First-principles data

EtOH adsorbed on bare monoclinic WO3(001) (associative (non-dissociative) adsorption at 0.92 nm⁻²) was studied in rev-vdW-DF2//r²SCAN+rVV10, where its adsorption energy E_ads (negative = exothermic) equals -1.25 eV.
Within DFT (r2SCAN), wurtzite GaN containing 8.33 at.% lutetium relative to total cations (fully relaxed, single Ga₄₄Lu₄N₄₈ SQS) (remark: not checked against measurements) is found to have a longitudinal sound velocity v33^D of 7.30 km s⁻¹.
The reaction O-H* + Ru(PhEt)(Et-chd) → O-Ru(PhEt)(Et-chd·H)* (Ru(PhEt)(Et-chd) = (1-ethyl-1,4-cyclohexadiene)(ethylbenzene)ruthenium) at a full inhibitor layer of acetic acid (bound by AcOH + OH* → C2H3O2* + H2O; 3.4 per nm²), less one molecule per cell, on amorphous SiO₂ surface with an OH density of 4.1 nm⁻² (1.45 nm² of surface per supercell) was studied in r²SCAN+rVV10 (remark: not checked against measurements; a spectator ligand has slipped on or left its metal; an unconfirmed saddle; crowded by its periodic images; one patch of a glass that a learned potential made; the slab has a lower form), where its activation energy Ea referenced to the adsorbed state equals 1.72 eV.
Within hybrid DFT (HSE06), a vacant O site with H and F introduced, near the interface of amorphous HfO₂ on amorphous In₃GaZn₂O₈ (0.5 Å into the a-In₃GaZn₂O₈ from interface 1) (remark: one site in one model; a lower structure may be missing; not checked against measurements) is found to have a binding energy (positive if bound) relative to a free H atom and a free F atom (charge +2 before and after) of 8.48 eV, a binding energy (positive if bound) relative to a free H atom and a free F atom (Fermi level at the VBM of amorphous In3GaZn2O8) of 8.48 eV and a binding energy (positive if bound) relative to a free H atom and a free F atom (Fermi level at mid-gap of amorphous In3GaZn2O8) of 8.48 eV.